First-principles data

At the RPA@PBEsol//r2SCAN+rVV10 level, AlMe2Cl adsorbed on bare Cu(100) (coverage 0.99 per nm², intact) (remark: not checked against measurements; counts from the monomer, though the vapour can be largely dimers) shows an adsorption energy E_ads (negative = exothermic) of -0.86 eV.
According to PBE0-D3(BJ)//ωB97X-D3(BJ), the gas-phase ion-pair formation e⁻ + GeMe(OH)2 → Ge(OH)2⁺ + CH3⁻ + e⁻ (remark: not checked against measurements) has a reaction threshold energy from thermochemistry at 0 K of 10.72 eV.
At the r2SCAN+rVV10 on rescaled rev-vdW-DF2 geometries level, Ga in place of one Ru atom 3.9 Å below the stepped Ru(10-15) surface (remark: the same calculation in rev-vdW-DF2 missed its lab check on pure metals) shows a Ga-on-Ru defect formation energy E_f (chemical potentials: gas-phase GaH3 − 3/2 H2 for Ga, elemental solid for Ru) of -1.76 eV.
At the PBEsol on r2SCAN geometries level, the N knock-on in silicon nitride (β-Si3N4 structure, on a threefold axis, bonded to 3 Si, 182-atom cell at 0 K, kicked along [-0.73 0.22 0.51 1], 40° from pointing at a bonded neighbour, on a line that passes 0.4 Å from the Si atom 4.3 Å ahead, one trajectory after a recoil of 15.7 eV) (remark: not checked against measurements) shows a max. PE over trajectory frames (perfect lattice taken as zero) of 11.93 eV.
At the ωB97M-V//ωB97X-D3(BJ) level, the gas-phase dissociative ionization e⁻ + As(tBu)Cl2 → AsCl2⁺ + tBu + 2 e⁻ (remark: not checked against measurements) shows a reaction threshold energy from thermochemistry at 0 K of 11.08 eV.
According to DFT-r2SCAN, an O atom (bonded to 1 In and 3 Zn; 3.95 Å from the defect) at interstitial H (charge -1; as a hydroxyl; nearest metals Zn at 2.5 Å, Ga at 2.6 Å, Ga at 2.6 Å, Zn at 2.7 Å and In at 3.0 Å) in amorphous InGaZnO4 (remark: not checked against measurements; a learned potential made the glass; it may ionize in a larger cell; metals trap two of the electrons, and in HSE06 such forms are almost never as stable as charge +1; includes a lasting rearrangement of the glass; without the cell's charged background, about 0.2 eV higher per unit of positive charge; with the core hole its sign may differ) has an O 1s XPS binding energy shift (initial-state approximation) referenced to the mean of all O sites in the defect-free film of -0.14 eV and a ΔE_B(O 1s, initial state) with respect to the same site in the defect-free cell of -0.05 eV.
According to LAK, H interstitial in a TiN(001)/monoclinic ZrO2(010)/TiN(001) stack containing 5.5 additional O per nm² (in monoclinic ZrO2, 10.9 Å from the outermost electrode plane at interface 1, 9.2×10¹³ cm⁻²) (remark: one site in one model) has a formal charge state of the defect at the electrode's E_F of 1 e, a Bader charge transfer from defect to electrode, in electrons gained by the electrode of 0.37 and a Bader charge on H of 0.58 e.
According to r2SCAN ΔSCF, a hydrogen–oxygen defect pair (H_i–O_i) in diamond cubic silicon (charge -1, atom: Si with 4 Si at 2.32 to 2.35 Å and 1 O at 2.99 Å, 2.7 Å from the defect) (remark: such values missed their lab check; one k-point can split like atoms by about 0.3 eV; the frozen core may make Si's shifts 10 to 20% too large) has a Si 2p XPS chemical shift relative to the defect-free host of -0.78 eV, an initial-state Si 2p binding-energy shift with respect to the pristine crystal of -0.78 eV and a core-hole screening component of the silicon 2p XPS chemical shift vs. the defect-free crystal of 0.00 eV.
At the ωB97M-V/SMD//B3LYP-D4 with no outer waters level, the aqueous [In(CH3N5)(OH)(H2O)4]²⁺ ion (octahedral, singlet, ligand bound by 1 ring N, protonated at ring N; ligand, in any protonation state: 5-aminotetrazolate) shows a Wiberg bond index (WBI) for In–N(ligand ring) of 0.38, a Wiberg index for the indium–hydroxide bond of 0.56, an In–O_w Wiberg bond index (min) of 0.28 and a largest In–O(water) Wiberg bond index of 0.29.
At the DFT-r2SCAN level, a Ga atom (neighbours O at 1.86, 1.87, 1.93, 1.98 and 2.05 Å; nearest metal In at 3.00 Å) in amorphous oxide with a metal composition of In:Ga:Zn = 3:1:1 (pristine structure from quench run 2) (remark: not checked against measurements; a learned potential made the glass) shows a Ga 1s XPS binding energy shift (initial-state approximation) referenced to the mean of all Ga sites in the defect-free film of -0.26 eV.
According to rev-vdW-DF2, the cyclic surface species cyclo[CH2CH2CH2CHCH] on the mixed aluminum/rhodium-terminated RhAl(110) face (remark: this method missed its lab check) has an E_ads (negative if bound) of -1.20 eV and a ΔE_form (ref. CH4(g) and H2(g)) of 3.61 eV.
According to r2SCAN+rVV10, the etch reaction 1/2 Ga2O3(s) + 3 HCl(g) + 2 PMe3(g) → GaCl3(PMe3)2(g) + 1.5 H2O(g) of bulk Ga2O3 (C2/m) has an energy of the overall reaction per atom removed of -2.39 eV.
At the LAK on r2SCAN geometries level, an In atom (bonded to 5 O; 2.86 Å from the defect) at interstitial H (charge -1; as a hydroxyl; nearest metals Zn at 2.2 Å, Zn at 2.4 Å, Zn at 2.4 Å, Ga at 2.6 Å and In at 2.9 Å) in amorphous oxide with a metal composition of In:Ga:Zn = 1:1:4 (remark: such values missed their lab check, which had only other elements; a learned potential made the glass; it may ionize in a larger cell; metals trap two of the electrons, and in HSE06 such forms are almost never as stable as charge +1) shows a ¹¹⁵In quadrupole coupling C_Q (eQV_zz/h) of 318 MHz.
At the DFT-r2SCAN level, (Sc, F)-codoped Pbcn HfO2 with 3.12% of the cations replaced by Sc and 1.56% of the anions by F (zero stress, one Hf31ScO63F special quasirandom structure (SQS)) (remark: not checked against measurements) shows a shortest pseudocubic lattice parameter of 4.905 Å, an intermediate pseudocubic lattice parameter of 5.224 Å and a longest pseudocubic axis of 5.739 Å.
According to RPBE, P substituting for Al at the Σ3 (112)[1-10] symmetric tilt grain boundary in CsCl-type NiAl (1.24 solute atoms per nm²) (remark: not checked against measurements) has a segregation energy at the most favorable site relative to the corresponding bulk NiAl site, negative if segregating of -0.38 eV.
At the r2SCAN+rVV10//rev-vdW-DF2 level, HMe-amd adsorbed on Co/Si-terminated CoSi(100) (HMe-amd: N,N'-dimethylacetamidine) (remark: the same calculation in rev-vdW-DF2 missed its lab check; the slab's lower magnetic state isn't used) shows an E_ads (negative if bound) of -2.16 eV and a formation energy taking CH4(g), NH3(g) and H2(g) as reference states of 2.99 eV.
At the CCSD(T)//ωB97X-D3(BJ) level, the gas-phase dissociative ionization e⁻ + TiI → Ti⁺ + I + 2 e⁻ (remark: not checked against measurements; includes a large, rough spin-orbit shift) shows a reaction threshold energy from thermochemistry at 0 K of 9.84 eV.
At the r2SCAN+rVV10 level, AlMe2Cl adsorbed on bare InAs(110) (coverage 0.64 per nm², intact) shows a net atoms-in-molecules (Bader) charge on the adsorbate of 0.01 e and an adsorption-induced vacuum level shift of 0.09 eV.
At the harmonic transition-state theory on RPBE//rev-vdW-DF2 level, CH2CH* → CH2C* + H* on C49 TiSi2(021) (Si-terminated, a < c < b setting) shows a log10(k_1/s⁻¹), forward step, T = 200 °C of 5.4, a log10(k_1/s⁻¹), forward step, T = 300 °C of 6.7, a log10(k_1/s⁻¹), forward step, T = 400 °C of 7.6 and a log10 of the site-normalized backward rate constant in s⁻¹ at unit coverages, 300 °C of 8.0.
At the ωB97M-V/C-PCM//B3LYP-D4 level, the scission by HF(aq) with HCl(aq) of the Si–N bond in the Si(NH2)3-NHSiH3 cluster model of SiN_x (associative reaction path, 1 M etchant as a preformed complex, 3 added explicit waters) (remark: this method missed its lab check) shows a free energy of adduct intermediate IM3 with respect to the isolated reactants at 25 °C of -160.0 kJ/mol, a G(TS4) − G(separated reactants) for H transfer at 25 °C of -119.6 kJ/mol, a Gibbs free energy of the fourth intermediate (adduct) relative to the separated reactants at 25 °C of -111.8 kJ/mol, a Gibbs energy of the hydrogen-transfer transition state TS5 referenced to infinitely separated reactants at 25 °C of -111.5 kJ/mol, a ΔG(INT5, adduct) at 25 °C relative to separated reactants of -127.9 kJ/mol and a free energy of the sixth transition state (Si-N bond breaking) relative to the isolated reactants at 25 °C of -103.5 kJ/mol.
According to DFT (LDA), (Mg, Ta) co-doped monoclinic ZrO2 (P21/c) with 3.12% Mg and 6.25% Ta on the cation sites (zero stress, one Zr29Ta2MgO64 special quasirandom structure (SQS)) has a ⟨ε^S⟩, static relative permittivity of 19.8, a lowest principal static dielectric constant at constant strain of 16.1, an intermediate principal component of the static permittivity tensor (clamped) of 20.7 and a largest principal static relative permittivity ε^S of 22.6.
At the ωB97M-V//ωB97X-D3(BJ) level, the gas-phase dissociative ionization e⁻ + Me2CO → CH3C(O)CH2 + H⁺ + 2 e⁻ (parent molecule: acetone) shows a reaction threshold energy from thermochemistry at 0 K of 17.54 eV.
At the B2GP-PLYP-D3(BJ)//ωB97X-D3(BJ) level, the gas-phase dissociative ionization e⁻ + SiCl2(NEt2) → SiCl(NEt2) + Cl⁺ + 2 e⁻ (remark: not checked against measurements) shows a reaction threshold energy from thermochemistry at 0 K of 15.57 eV.
At the rev-vdW-DF2 level, C_Si in NiSi2(111) (Si-terminated, top-plane site) (optimized geometry has C off its nominal site) (remark: this method missed its lab check on pure metals; reference state: a whole plane shifted sideways, so it may depend on the slab's size) shows an E_seg (vs. equivalent site 4.6 Å deep, negative when this site is preferred) of -0.53 eV.